According to DFT (r2SCAN), Zr2Y3Sb3 in P4/mmm has a volumetric mass density of 6.31 g/cm³, an energy above the convex hull of competing phases of 40 meV atom⁻¹, a cohesive energy per atom of 4.94 eV atom⁻¹ and a DOS at EF of 0.58 per eV per atom. According to DFT (r2SCAN), W2Ag2O7 in P-1 has a volumetric mass density of 7.68 g/cm³, an energy above the convex hull of competing phases of -7 meV atom⁻¹ and a cohesive energy per atom of 5.52 eV atom⁻¹. According to DFT (r2SCAN), Sc3SeS2 in P63mc has a volumetric mass density of 4.12 g/cm³, an energy above the convex hull of competing phases of 58 meV atom⁻¹ and a DOS at EF of 0.60 per eV per atom. According to DFT (r2SCAN), BaTe2 in I4/mcm has a volumetric mass density of 5.49 g/cm³, an energy above the convex hull of competing phases of -12 meV atom⁻¹ and a cohesive energy per atom of 3.62 eV atom⁻¹. At the DFT (r2SCAN) level, Ga7Co3 in Im-3m shows a volumetric mass density of 7.52 g/cm³, an energy above the convex hull of competing phases of 105 meV atom⁻¹, a cohesive energy per atom of 3.50 eV atom⁻¹ and a DOS at EF of 0.43 per eV per atom. At the DFT (r2SCAN) level, Ga3PdEr2 in Cm shows a volumetric mass density of 9.31 g/cm³, an energy above the convex hull of competing phases of 25 meV atom⁻¹ and a DOS at EF of 0.39 per eV per atom. At the hybrid DFT (HSE06) level, InMg2N in Cmcm shows a volumetric mass density of 4.37 g/cm³ and an energy above the convex hull of competing phases of 65 meV atom⁻¹. According to r²SCAN+rVV10, rhombohedral AlPrO3 has a volumetric mass density of 6.73 g/cm³ and an energy above the convex hull of competing phases of -122 meV atom⁻¹. According to r²SCAN+U+rVV10, CuLuO3 in Pnma has a volumetric mass density of 8.88 g/cm³ and an energy above the convex hull of competing phases of 70 meV atom⁻¹. At the hybrid DFT (HSE06) level, Cu3TeS2 in C2/m shows a volumetric mass density of 5.42 g/cm³ and an energy above the convex hull of competing phases of 98 meV atom⁻¹. At the DFT (r2SCAN) level, Zn3NiSr4 in Pmm2 shows a volumetric mass density of 4.20 g/cm³, an energy above the convex hull of competing phases of 32 meV atom⁻¹, a cohesive energy per atom of 2.17 eV atom⁻¹ and a DOS at EF of 0.66 per eV per atom. According to DFT (r2SCAN), orthorhombic CuSe2 has a volumetric mass density of 6.26 g/cm³, an energy above the convex hull of competing phases of 2 meV atom⁻¹, a cohesive energy per atom of 3.12 eV atom⁻¹ and a DOS at EF of 0.47 per eV per atom. At the DFT (r2SCAN) level, Ga3Pt8Pr3 in C2/m shows a volumetric mass density of 13.53 g/cm³, an energy above the convex hull of competing phases of 15 meV atom⁻¹ and a DOS at EF of 0.35 per eV per atom. According to r²SCAN+rVV10, SnZnCuAgTe4 in I-4 has a volumetric mass density of 6.00 g/cm³, an energy above the convex hull of competing phases of 25 meV atom⁻¹ and a cohesive energy per atom of 3.02 eV atom⁻¹. According to r²SCAN+rVV10, ordered ZnTe0.8S0.2 in I-4 has a volumetric mass density of 5.53 g/cm³, an energy above the convex hull of competing phases of 22 meV atom⁻¹ and a cohesive energy per atom of 2.75 eV atom⁻¹. According to r²SCAN+U, Ni2Te3O8 in C2/c has a volumetric mass density of 5.64 g/cm³ and an energy above the convex hull of competing phases of -19 meV atom⁻¹.